First-principles data

According to PBEsol, Be2CuGaSe4 (I-42m) (remark: doubtful) has an effective mass of electrons of 0.18 mₑ.

At the rev-vdW-DF2 level, trigonal HgSiAsH (P3m1, trigonal) shows an effective mass of electrons of 0.26 mₑ.

According to PBEsol, triclinic Al2AsPSe6Te2 (P1, triclinic) has an effective mass of electrons of 0.83 mₑ.

According to optB88-vdW, Cs2LiInF6 (P-3m1) has an effective mass of electrons of 0.66 mₑ.

At the rVV10 level, monoclinic TiZrHfS6 (Cm, monoclinic) (remark: doubtful) shows an effective mass of electrons of 0.78 mₑ.

According to HSE06, monoclinic Al2S2Se (Cc, monoclinic) has an effective mass of electrons of 0.30 mₑ.

At the BEEF-vdW level, monoclinic In2GeI4 (C2/m, monoclinic) shows an effective mass of electrons of 0.20 mₑ.

According to PBEsol, Mg2Zn3S2Te3 (Imm2) has an effective mass of electrons of 0.14 mₑ.

According to r²SCAN+SOC, monoclinic HfK2F4Cl2 (C2/m, monoclinic) has an effective mass of electrons of 3.80 mₑ.

According to r²SCAN, orthorhombic LiSb3O4F2 (Amm2, orthorhombic) (remark: doubtful) has an effective mass of electrons of 0.67 mₑ.

At the optPBE-vdW level, monoclinic ZrMg2SO3 (Cm, monoclinic) shows an effective mass of electrons of 0.66 mₑ.

According to mTASK, trigonal PbNa2S2 (P-3m1, trigonal) has an effective mass of electrons of 0.45 mₑ.

According to GLLB-SC, TlHF2 (R-3m) has an effective mass of electrons of 0.69 mₑ.

According to rVV10, triclinic ZnPSeS2 (P-1, triclinic) has an effective mass of electrons of 0.22 mₑ.

At the LMBJ level, GaAlSb2 (Pmn21) shows an effective mass of electrons of 0.17 mₑ.

At the HSE06 level, trigonal CaGeSeO6 (P312, trigonal) shows an effective mass of electrons of 0.54 mₑ.

At the HSE06+D3(BJ) level, rhombohedral Hf3S5Se (R3, rhombohedral) shows an effective mass of electrons of 0.55 mₑ.

According to optB88-vdW, monoclinic W2SeSTe2 (Pm, monoclinic) has an effective mass of electrons of 0.75 mₑ.

At the r²SCAN level, triclinic VZnAgS3O (P1, triclinic) shows an effective mass of electrons of 0.71 mₑ.

At the r²SCAN+rVV10 level, MgGeZn2S4 (Pmm2) (remark: doubtful) shows an effective mass of electrons of 0.46 mₑ.

At the EV93 level, orthorhombic Ga2ZnO4 (Imma, orthorhombic) shows an effective mass of electrons of 0.25 mₑ.

At the r²SCAN level, Ba2LuO3Cl (P4/nmm) shows an effective mass of electrons of 0.65 mₑ.

According to r²SCAN+rVV10, monoclinic GaInBP3 (Cm, monoclinic) (remark: doubtful) has an effective mass of electrons of 0.36 mₑ.

At the vdW-DF3-opt1 level, orthorhombic Na3KC4N4 (Fmm2, orthorhombic) shows an effective mass of electrons of 1.74 mₑ.